DFT results

1. W(110), with half a layer of O in threefold hollows (2×1), reaction SiMe3(NMe2) → SiMe3* + NMe2* (SiMe3(NMe2) = (dimethylamino)trimethylsilane), 1.13 nm² cell: r²SCAN+rVV10 Bader charge of the reacting W atom at the transition state 0.67 e, Bader charge of the reacting O atom at the transition state -1.35 e, Bader charge of the reacting Si atom at the transition state 2.94 e, Bader charge of the reacting N atom at the transition state -1.23 e